Simulation summary

The cadmium–aluminum complex (Cd<sub>Ga</sub>–Al<sub>Ga</sub>) in wurtzite gallium nitride (space group P6<sub>3</sub>mc) (charge 0, spin 1/2, about Cs symmetry, nucleus: N with 3 Ga at 1.90 to 1.92 Å and 1 Cd at 2.14 Å, 3.55 Å from the atom with the most spin, mean of 2 alike) was studied in HSE, where its smallest-magnitude principal value of the ¹⁴N hyperfine tensor equals -1.15 MHz, its principal component of A(¹⁴N) with the second-largest magnitude equals -1.20 MHz, its largest-magnitude principal value of the ¹⁴N hyperfine tensor equals 7.52 MHz and its core polarisation term of the ¹⁴N isotropic HFCC equals -2.86 MHz. Within HSE, Pt on Al's site in wurtzite AlN (space group P63mc) (charge +1, spin 1, about C3v symmetry, nucleus: N with 3 Al at 1.94 Å and 1 Pt at 2.03 Å, 2.03 Å from the atom with the most spin) is found to have a smallest-magnitude principal value of the ¹⁴N hyperfine tensor of 1.60 MHz, a principal component of A(¹⁴N) with the second-largest magnitude of 1.60 MHz, a largest-magnitude principal value of the ¹⁴N hyperfine tensor of -1.60 MHz and a core polarisation term of the ¹⁴N isotropic HFCC of -0.64 MHz. The vacancy–carbon complex (V<sub>N</sub>–C<sub>N</sub>) in zincblende boron nitride (charge +1, spin 1/2, about Cs symmetry, nucleus: N with 4 B at 1.56 to 1.57 Å, 6.64 Å from the atom with the most spin) was studied in HSE, where its smallest-magnitude principal value of the ¹⁴N hyperfine tensor equals 1.60 MHz, its principal component of A(¹⁴N) with the second-largest magnitude equals 1.64 MHz, its largest-magnitude principal value of the ¹⁴N hyperfine tensor equals 2.55 MHz and its core polarisation term of the ¹⁴N isotropic HFCC equals -0.23 MHz. A cobalt substitutional on silicon in sinoite (disilicon dinitride oxide) (charge +1, spin 3, about C1 symmetry, nucleus: N with 2 Si at 1.72 to 1.73 Å and 1 Co at 1.80 Å, 1.8 Å from the atom with the most spin) was studied in HSE, where its smallest-magnitude principal value of the ¹⁴N hyperfine tensor equals 2.24 MHz, its principal component of A(¹⁴N) with the second-largest magnitude equals 5.90 MHz, its largest-magnitude principal value of the ¹⁴N hyperfine tensor equals 9.72 MHz and its core polarisation term of the ¹⁴N isotropic HFCC equals -3.90 MHz.